Computed values

With rev-vdW-DF2, we obtain for the transition state for diffusion of H into the Pt(111) surface (2.1 H atoms/nm², between its most stable site on the surface and that up to 2.15 Å deep) a largest host-lattice atomic displacement u_max of 0.25 angstrom and an energy cost of distorting the host lattice of 0.19 eV.
Calculations on gaseous AsO2F (name: fluorodioxoarsenic) with ωB97X-D3(BJ) yield a harmonic vibrational frequency of mode 1 of 6 (ascending order) of 261 cm-1, a harmonic vibrational frequency of mode 2 of 6 (ascending order) of 311 cm-1, a harmonic vibrational frequency of mode 3 of 6 (ascending order) of 312 cm-1, a harmonic vibrational frequency of mode 4 of 6 (ascending order) of 746 cm-1, a harmonic vibrational frequency of mode 5 of 6 (ascending order) of 1001 cm-1 and a harmonic vibrational frequency of mode 6 of 6 (ascending order) of 1122 cm-1.
With LDA, we obtain for polar orthorhombic (Pca21) Hf0.5Zr0.5O2 with Ge on 6.25% of the cation sites (clamped to the polar phase's (001) plane at +2% biaxial strain, in its own lowest orientation, one quasi-random Hf15Zr15Ge2O64 cell) (remark: not checked against measurements) a ΔE relative to the polar Pca2_1 film of -11.2 meV per formula unit.
Calculations on the decomposition of surface-bound CH₂C(O)CHNCH₂O to surface-bound CH₂C(O)CHNCHO and hydrogen adatom on Cu(111) with harmonic transition-state theory on r2SCAN+rVV10//rev-vdW-DF2 (remark: the same calculation in rev-vdW-DF2 missed its lab check on barriers) yield a log10 of the forward rate constant in s⁻¹ at 200 °C of 5.1, a log10 of the forward rate constant in s⁻¹ at 300 °C of 6.4, a log10 of the forward rate constant in s⁻¹ at 400 °C of 7.4 and a log10 of the reverse rate constant in s⁻¹ at 300 °C, per site at unit coverages of 3.5.